an isolated pair of neutral Si atoms (lowest electronic state found, spin-unrestricted) was studied in scalar-relativistic r2SCAN, where its mean-square total spin ⟨S²⟩ at a distance of 0.9 Å equals 0.00, its mean-square total spin ⟨S²⟩ at a distance of 1 Å equals 0.00, its mean-square total spin ⟨S²⟩ at a distance of 1.1 Å equals 0.00, its mean-square total spin ⟨S²⟩ at a distance of 1.2 Å equals 0.00, its mean-square total spin ⟨S²⟩ at a distance of 1.3 Å equals 0.00 and its mean-square total spin ⟨S²⟩ at a distance of 1.4 Å equals 0.00.
a pair of neutral C and Au atoms in vacuum (lowest state identified, spin-unrestricted SCF) was studied in scalar-relativistic r2SCAN, where its mean-square total spin ⟨S²⟩ at a distance of 0.5 Å equals 3.76, its mean-square total spin ⟨S²⟩ at a distance of 0.6 Å equals 3.76, its mean-square total spin ⟨S²⟩ at a distance of 0.7 Å equals 0.76, its mean-square total spin ⟨S²⟩ at a distance of 0.8 Å equals 0.76, its mean-square total spin ⟨S²⟩ at a distance of 0.9 Å equals 0.75 and its mean-square total spin ⟨S²⟩ at a distance of 1 Å equals 0.75.
Within scalar-relativistic r2SCAN, a pair of neutral Br and Rh atoms in vacuum (lowest state identified, spin-unrestricted SCF) is found to have a mean-square total spin ⟨S²⟩ at a distance of 0.3 Å of 1.00, a mean-square total spin ⟨S²⟩ at a distance of 0.45 Å of 0.00, a mean-square total spin ⟨S²⟩ at a distance of 0.5 Å of 0.00, a mean-square total spin ⟨S²⟩ at a distance of 0.6 Å of 0.00, a mean-square total spin ⟨S²⟩ at a distance of 0.7 Å of 0.00 and a mean-square total spin ⟨S²⟩ at a distance of 0.8 Å of 0.00.
Within scalar-relativistic r2SCAN, a pair of neutral Ca and Sc atoms in vacuum (lowest state identified, spin-unrestricted SCF) is found to have a mean-square total spin ⟨S²⟩ at a distance of 1.1 Å of 3.76, a mean-square total spin ⟨S²⟩ at a distance of 1.2 Å of 3.76, a mean-square total spin ⟨S²⟩ at a distance of 1.3 Å of 3.76, a mean-square total spin ⟨S²⟩ at a distance of 1.4 Å of 3.76, a mean-square total spin ⟨S²⟩ at a distance of 1.5 Å of 3.76 and a mean-square total spin ⟨S²⟩ at a distance of 1.6 Å of 3.76.
an isolated pair of neutral Al and Ru atoms (lowest electronic state found, spin-unrestricted) was studied in scalar-relativistic r2SCAN, where its mean-square total spin ⟨S²⟩ at a distance of 0.2 Å equals 3.75, its mean-square total spin ⟨S²⟩ at a distance of 0.25 Å equals 3.75, its mean-square total spin ⟨S²⟩ at a distance of 0.3 Å equals 3.75, its mean-square total spin ⟨S²⟩ at a distance of 0.35 Å equals 3.75, its mean-square total spin ⟨S²⟩ at a distance of 0.4 Å equals 0.75 and its mean-square total spin ⟨S²⟩ at a distance of 0.45 Å equals 0.76.
a pair of neutral Mg and Cu atoms in vacuum (lowest state identified, spin-unrestricted SCF) was studied in scalar-relativistic r2SCAN, where its mean-square total spin ⟨S²⟩ at a distance of 1 Å equals 0.98, its mean-square total spin ⟨S²⟩ at a distance of 1.1 Å equals 0.77, its mean-square total spin ⟨S²⟩ at a distance of 1.2 Å equals 0.77, its mean-square total spin ⟨S²⟩ at a distance of 1.3 Å equals 0.77, its mean-square total spin ⟨S²⟩ at a distance of 1.4 Å equals 0.77 and its mean-square total spin ⟨S²⟩ at a distance of 1.5 Å equals 0.77.
a pair of neutral Cd and Bi atoms in vacuum (lowest state identified, spin-unrestricted SCF) was studied in scalar-relativistic r2SCAN, where its mean-square total spin ⟨S²⟩ at a distance of 0.4 Å equals 0.85, its mean-square total spin ⟨S²⟩ at a distance of 0.45 Å equals 0.75, its mean-square total spin ⟨S²⟩ at a distance of 0.5 Å equals 0.75, its mean-square total spin ⟨S²⟩ at a distance of 0.6 Å equals 1.77, its mean-square total spin ⟨S²⟩ at a distance of 0.7 Å equals 0.76 and its mean-square total spin ⟨S²⟩ at a distance of 0.8 Å equals 0.75.
a pair of neutral Mg and Ag atoms in vacuum (lowest state identified, spin-unrestricted SCF) was studied in scalar-relativistic r2SCAN, where its mean-square total spin ⟨S²⟩ at a distance of 1.1 Å equals 1.04, its mean-square total spin ⟨S²⟩ at a distance of 1.2 Å equals 0.77, its mean-square total spin ⟨S²⟩ at a distance of 1.3 Å equals 0.77, its mean-square total spin ⟨S²⟩ at a distance of 1.4 Å equals 0.77, its mean-square total spin ⟨S²⟩ at a distance of 1.5 Å equals 0.77 and its mean-square total spin ⟨S²⟩ at a distance of 1.6 Å equals 0.77.
a pair of neutral Tl and Pb atoms in vacuum (lowest state identified, spin-unrestricted SCF) was studied in scalar-relativistic r2SCAN, where its mean-square total spin ⟨S²⟩ at a distance of 1 Å equals 0.75, its mean-square total spin ⟨S²⟩ at a distance of 1.1 Å equals 0.75, its mean-square total spin ⟨S²⟩ at a distance of 1.2 Å equals 0.76, its mean-square total spin ⟨S²⟩ at a distance of 1.3 Å equals 0.75, its mean-square total spin ⟨S²⟩ at a distance of 1.4 Å equals 0.75 and its mean-square total spin ⟨S²⟩ at a distance of 1.5 Å equals 0.75.
Within scalar-relativistic r2SCAN, a pair of neutral Tc and Ag atoms in vacuum (lowest state identified, spin-unrestricted SCF) is found to have a mean-square total spin ⟨S²⟩ at a distance of 0.35 Å of 6.08, a mean-square total spin ⟨S²⟩ at a distance of 0.4 Å of 2.02, a mean-square total spin ⟨S²⟩ at a distance of 0.45 Å of 6.06, a mean-square total spin ⟨S²⟩ at a distance of 0.5 Å of 12.04, a mean-square total spin ⟨S²⟩ at a distance of 0.6 Å of 2.16 and a mean-square total spin ⟨S²⟩ at a distance of 0.7 Å of 2.04.
a pair of neutral N and Rh atoms in vacuum (lowest state identified, spin-unrestricted SCF) was studied in scalar-relativistic r2SCAN, where its mean-square total spin ⟨S²⟩ at a distance of 1 Å equals 0.00, its mean-square total spin ⟨S²⟩ at a distance of 1.1 Å equals 0.00, its mean-square total spin ⟨S²⟩ at a distance of 1.2 Å equals 0.00, its mean-square total spin ⟨S²⟩ at a distance of 1.3 Å equals 0.00, its mean-square total spin ⟨S²⟩ at a distance of 1.4 Å equals 2.01 and its mean-square total spin ⟨S²⟩ at a distance of 1.5 Å equals 2.01.
Within scalar-relativistic r2SCAN, a pair of neutral Rb and Hg atoms in vacuum (lowest state identified, spin-unrestricted SCF) is found to have a mean-square total spin ⟨S²⟩ at a distance of 1.4 Å of 0.76, a mean-square total spin ⟨S²⟩ at a distance of 1.5 Å of 0.76, a mean-square total spin ⟨S²⟩ at a distance of 1.6 Å of 0.76, a mean-square total spin ⟨S²⟩ at a distance of 1.8 Å of 0.76, a mean-square total spin ⟨S²⟩ at a distance of 2 Å of 0.76 and a mean-square total spin ⟨S²⟩ at a distance of 2.2 Å of 0.75.
a pair of neutral F and K atoms in vacuum (lowest state identified, spin-unrestricted SCF) was studied in scalar-relativistic r2SCAN, where its mean-square total spin ⟨S²⟩ at a distance of 1.5 Å equals 0.00, its mean-square total spin ⟨S²⟩ at a distance of 1.6 Å equals 0.00 and its mean-square total spin ⟨S²⟩ at a distance of 1.8 Å equals 0.00.
an isolated pair of neutral Kr and Tc atoms (lowest electronic state found, spin-unrestricted) was studied in scalar-relativistic r2SCAN, where its mean-square total spin ⟨S²⟩ at a distance of 1.3 Å equals 3.76, its mean-square total spin ⟨S²⟩ at a distance of 1.4 Å equals 3.76, its mean-square total spin ⟨S²⟩ at a distance of 1.5 Å equals 3.77, its mean-square total spin ⟨S²⟩ at a distance of 1.6 Å equals 3.77, its mean-square total spin ⟨S²⟩ at a distance of 1.8 Å equals 3.77 and its mean-square total spin ⟨S²⟩ at a distance of 2 Å equals 3.77.
a pair of neutral H and W atoms in vacuum (lowest state identified, spin-unrestricted SCF) was studied in scalar-relativistic r2SCAN, where its mean-square total spin ⟨S²⟩ at a distance of 0.3 Å equals 8.78, its mean-square total spin ⟨S²⟩ at a distance of 0.35 Å equals 8.77, its mean-square total spin ⟨S²⟩ at a distance of 0.4 Å equals 8.76, its mean-square total spin ⟨S²⟩ at a distance of 0.45 Å equals 8.76, its mean-square total spin ⟨S²⟩ at a distance of 0.5 Å equals 8.76 and its mean-square total spin ⟨S²⟩ at a distance of 0.6 Å equals 8.76.
Within scalar-relativistic r2SCAN, a pair of neutral Mg and Si atoms in vacuum (lowest state identified, spin-unrestricted SCF) is found to have a mean-square total spin ⟨S²⟩ at a distance of 0.8 Å of 2.02, a mean-square total spin ⟨S²⟩ at a distance of 0.9 Å of 2.01, a mean-square total spin ⟨S²⟩ at a distance of 1 Å of 2.01, a mean-square total spin ⟨S²⟩ at a distance of 1.1 Å of 2.01, a mean-square total spin ⟨S²⟩ at a distance of 1.2 Å of 2.01 and a mean-square total spin ⟨S²⟩ at a distance of 1.3 Å of 2.01.
Within scalar-relativistic r2SCAN, a pair of neutral La and Lu atoms in vacuum (lowest state identified, spin-unrestricted SCF) is found to have a mean-square total spin ⟨S²⟩ at a distance of 0.4 Å of 0.00, a mean-square total spin ⟨S²⟩ at a distance of 0.45 Å of 0.00, a mean-square total spin ⟨S²⟩ at a distance of 0.5 Å of 2.00, a mean-square total spin ⟨S²⟩ at a distance of 0.6 Å of 1.00, a mean-square total spin ⟨S²⟩ at a distance of 0.7 Å of 1.00 and a mean-square total spin ⟨S²⟩ at a distance of 0.8 Å of 2.01.
a pair of neutral I and Pt atoms in vacuum (lowest state identified, spin-unrestricted SCF) was studied in scalar-relativistic r2SCAN, where its mean-square total spin ⟨S²⟩ at a distance of 0.9 Å equals 0.75, its mean-square total spin ⟨S²⟩ at a distance of 1 Å equals 0.75, its mean-square total spin ⟨S²⟩ at a distance of 1.1 Å equals 0.75, its mean-square total spin ⟨S²⟩ at a distance of 1.2 Å equals 0.75, its mean-square total spin ⟨S²⟩ at a distance of 1.3 Å equals 0.75 and its mean-square total spin ⟨S²⟩ at a distance of 1.4 Å equals 0.76.
a pair of neutral Nb and Tl atoms in vacuum (lowest state identified, spin-unrestricted SCF) was studied in scalar-relativistic r2SCAN, where its mean-square total spin ⟨S²⟩ at a distance of 2.4 Å equals 12.01 and its mean-square total spin ⟨S²⟩ at a distance of 2.6 Å equals 12.01.
an isolated pair of neutral Xe and Ba atoms (lowest electronic state found, spin-unrestricted) was studied in scalar-relativistic r2SCAN, where its mean-square total spin ⟨S²⟩ at a distance of 3.75 Å equals 0.00, its mean-square total spin ⟨S²⟩ at a distance of 4 Å equals 0.00 and its mean-square total spin ⟨S²⟩ at a distance of 4.4 Å equals 0.00.
a pair of neutral C and Mg atoms in vacuum (lowest state identified, spin-unrestricted SCF) was studied in scalar-relativistic r2SCAN, where its mean-square total spin ⟨S²⟩ at a distance of 0.7 Å equals 2.01, its mean-square total spin ⟨S²⟩ at a distance of 0.8 Å equals 0.00, its mean-square total spin ⟨S²⟩ at a distance of 0.9 Å equals 0.00, its mean-square total spin ⟨S²⟩ at a distance of 1 Å equals 0.00, its mean-square total spin ⟨S²⟩ at a distance of 1.1 Å equals 2.01 and its mean-square total spin ⟨S²⟩ at a distance of 1.2 Å equals 2.01.
a pair of neutral K and Ru atoms in vacuum (lowest state identified, spin-unrestricted SCF) was studied in scalar-relativistic r2SCAN, where its mean-square total spin ⟨S²⟩ at a distance of 0.25 Å equals 3.78, its mean-square total spin ⟨S²⟩ at a distance of 0.3 Å equals 3.77, its mean-square total spin ⟨S²⟩ at a distance of 0.35 Å equals 3.82, its mean-square total spin ⟨S²⟩ at a distance of 0.4 Å equals 0.76, its mean-square total spin ⟨S²⟩ at a distance of 0.45 Å equals 0.76 and its mean-square total spin ⟨S²⟩ at a distance of 0.5 Å equals 0.75.
an isolated pair of neutral Ga and Rb atoms (lowest electronic state found, spin-unrestricted) was studied in scalar-relativistic r2SCAN, where its mean-square total spin ⟨S²⟩ at a distance of 0.6 Å equals 6.01, its mean-square total spin ⟨S²⟩ at a distance of 0.7 Å equals 2.02, its mean-square total spin ⟨S²⟩ at a distance of 0.8 Å equals 2.02, its mean-square total spin ⟨S²⟩ at a distance of 0.9 Å equals 2.01, its mean-square total spin ⟨S²⟩ at a distance of 1 Å equals 2.01 and its mean-square total spin ⟨S²⟩ at a distance of 1.1 Å equals 2.01.
a pair of neutral Rb and Zr atoms in vacuum (lowest state identified, spin-unrestricted SCF) was studied in scalar-relativistic r2SCAN, where its mean-square total spin ⟨S²⟩ at a distance of 0.3 Å equals 3.77, its mean-square total spin ⟨S²⟩ at a distance of 0.35 Å equals 0.76, its mean-square total spin ⟨S²⟩ at a distance of 0.4 Å equals 0.76, its mean-square total spin ⟨S²⟩ at a distance of 0.45 Å equals 0.75, its mean-square total spin ⟨S²⟩ at a distance of 0.5 Å equals 3.75 and its mean-square total spin ⟨S²⟩ at a distance of 0.6 Å equals 3.75.